Computed values

beta-silicon nitride, antisite N on the Si sublattice, charge -1, atom: N with 2 Si at 1.62 to 1.63 Å, 1.8 Å from the defect
functional: DFT-r2SCAN
QTAIM atomic charge of N in the ground state: -2.18 e
shift in the QTAIM atomic charge of N from its value in the defect-free crystal: 0.13 e